Calculated properties

compound  space group  case  method  remark  incompressibility [GPa]
Ni2CoAl3  P4/mmm, #123  -  r2SCAN  -  187
KCdN3O6  R3, #146  -  r2SCAN  -  36
CdAl2C  P63/mmc, #194  in the GaAl2C lattice  PBEsol  -  137
Mg3ZnO4  Cmmm  -  PET-OMat-S (machine-learned potential)  -  152
MgSc2Rh  P4/mmm, #123  -  r2SCAN  -  71
SrPtTeO6  P312  -  N12  -  105
AgCuHgSiSe4  I-4  -  PET-OMAD-S (machine-learned potential)  -  61
CsMg2Cd2As3  Pmmm  -  r2SCAN  -  30
BaAuAl  Pnma  -  MACE-MPA-0 (machine-learned potential)  -  29
Mg2La2Sb2N  I4/mmm, #139  -  MACE-MPA-0 (machine-learned potential)  -  62
Mo4SiC2P  P-6m2, #187  -  PET-OMat-S (machine-learned potential)  -  211
MnPt3  P63/mmc, #194  in the MnFe3 lattice  PBEsol  -  1202
ordered Sc2P0.5As0.5Bi  P2/m, #10  -  MACE-MPA-0 (machine-learned potential)  -  76
Sc4Bi2PSe  P4/mmm, #123  -  HSE06  -  78
Li4ZrS4  I-42m, #121  -  PBEsol  -  27
KCoO2  P63/mmc, #194  -  PBEsol  -  144
ordered Ti2Sn0.5Si0.5N  P-6m2, #187  -  HSE06  -  184
Ca2In  P-62m, #189  -  PBEsol  -  30
Ba2SrRuSe6  I4/m, #87  -  MACE-MPA-0 (machine-learned potential)  -  48
Cd3MgO  Pm-3m, #221  -  r2SCAN  -  66
V11Ni  Immm, #71  -  PET-OMat-S (machine-learned potential)  -  177
Hf2V3Co  R-3m, #166  -  MACE-MPA-0 (machine-learned potential)  -  154
BaCaBiBr  R-3m, #166  in the BaCaSbBr lattice  r2SCAN  -  32
GaS2  P-1, #2  -  PET-OMat-S+D3(BJ) (machine-learned potential)  doubtful: it relaxed to a cell whose proportions differ from the given one's by over 8%  27